- Li4Ca2MgSi2N6 (C2/m), Bi substituting for Si, 1 in 4: HSE06 (remark: doubtful) calculated widest band gap in the vicinity of the Fermi level 1.447 eV
- rhombohedral GeSi7C2 (#160), neutral missing silicon atom (VSi) (site 2 of 7), 30-atom supercell: PBEsol density of states within about 0.4 eV of the Fermi energy 0.181 states/eV per atom
- MgSnP, (100) slab, ~9 Å thick, indexed on the ordered crystal's axes: HSE06 calculated E_gap 0.00 eV
- rhombohedral LaCuO3 (#167), tungsten-on-lanthanum substitution (WLa), 1-in-8 replacement: r2SCAN+SOC (remark: doubtful: it includes the strain energy of another functional's geometry) ΔE_sub 3.31 eV
- trigonal W2MoAl3N6 (#156), neutral missing nitrogen atom (VN) (site 2 of 6), 48-atom supercell: r2SCAN density of states within about 0.4 eV of the Fermi energy 0.273 states/eV per atom, spin polarization near EF -20.97 %, highest spin magnetic moment among all atomic sites 0.377 μB
- monoclinic Sr6S5Se (#12), (010) face, film 19.1 angstroms in thickness: HSE06 calculated E_gap 3.03 eV
- cubic SrSnF6 (#225), (001) face, film 17.5 angstroms in thickness: HSE06 average nearest-neighbor distance 2.018 Å, height difference between the highest and lowest nuclei in the film 17.13 Å, minimum nearest-neighbour distance 1.905 Å
- orthorhombic TiTaB3 (#63), (001) face, film 7.7 angstroms in thickness: HSE06 (remark: doubtful: it includes the strain energy of another functional's geometry) E_surf 4.03 J/m²
- IrNi3Si2 (Pmc21), Fe substituting for Ni (next to 8 Ni and 5 Si), 1 in 12: HSE06 density of states within about 0.4 eV of the Fermi energy 0.188 states/eV per atom, spin polarization near EF -9.82 %, cell spin magnetic moment 2.88 μB, highest spin magnetic moment among all atomic sites 2.851 μB
- monoclinic Ni2CuAl4 (#12), iron-on-nickel substitution (FeNi) (site 2 of 2), x_Fe = 25%: r2SCAN (remark: doubtful) density of states within about 0.4 eV of the Fermi energy 0.309 states/eV per atom
- monoclinic NbPtS2Se2 (#6), isolated sheet, layer count 5: HSE06+D3(BJ) calculated E_gap 0.00 eV
- HfSn4S2Se8 (P3m1): LDA calculated widest band gap in the vicinity of the Fermi level 0.304 eV, calculated energy of the lowest unoccupied state relative to the highest occupied state 0.304 eV